DFT results

Within r²SCAN+rVV10, SnO₂(110) (rutile type) with a Ru(0001) overlayer (remark: this method failed a lab check: a work of adhesion's change between two substrates) is found to have an interfacial cleavage energy of 2.15 J m⁻², a work of adhesion Wad (at most 2γ_metal) of 2.15 J m⁻² and a Young contact angle θY of 110 deg.
the orthorhombic MoP₂(010)/orthorhombic ScSi(001) interface was studied in r²SCAN+rVV10, where its work of separation (WoS) equals 1.78 J m⁻², its shortest interatomic distance across the interface equals 2.21 Å and its V_CPD equals 1.19 eV.
R3m InSe(0001) on P-3m1 CaZn2P2(0001) was studied in r²SCAN+rVV10, where its work of separation (WoS) equals 0.45 J m⁻², its shortest interatomic distance across the interface equals 2.77 Å and its interface dipole (ID) equals -0.58 eV.
Within r²SCAN+rVV10, the B3 BeTe(110)/tetragonal AlInAs₂(112) [zincblende (110)] interface is found to have an interfacial separation energy per unit area of 1.37 J m⁻², a shortest interatomic distance across the interface of 2.22 Å and an interfacial dipole step Δ_dip of 0.01 eV.
Within r²SCAN+rVV10, the trigonal Ge₂As₂Te₅(0001)/tetragonal Sr₄P₂O(001) interface is found to have a work of separation (WoS) of 0.55 J m⁻², a shortest interatomic distance across the interface of 3.39 Å and an interface dipole (ID) of 1.12 eV.
Within r²SCAN+rVV10, the hexagonal WSe₂(0001)/hexagonal LaSeF(0001) interface is found to have a work of separation (WoS) of 0.23 J m⁻², a shortest interatomic distance across the interface of 2.90 Å and an interface dipole (ID) of -0.15 eV.
Within r²SCAN+rVV10, Cmcm CaAg(001) on Cmc21 Bi2SiO5(100) (remark: this method failed a lab check: work of separation) is found to have a work of separation (WoS) of 2.23 J m⁻².
Within r²SCAN+rVV10, the ferroelectric orthorhombic HfO₂(110)/cubic Sc₂O₃(110) interface is found to have a work of separation (WoS) of 3.44 J m⁻², a shortest interatomic distance across the interface of 1.94 Å and an interface dipole (ID) of 1.47 eV.